Simulation summary

VBC (space group P-6m2) by DFT-LDA -> near-Fermi-level density of states (DOS, window half-width ≈ 0.2 eV) 0.640 states/eV per atom, ⟨v$_F$⟩ 4.421 10⁵ m/s
FeB-type ZrGe by GGA-PBE (remark: doubtful) -> near-Fermi-level density of states (DOS, window half-width ≈ 0.2 eV) 0.228 states/eV per atom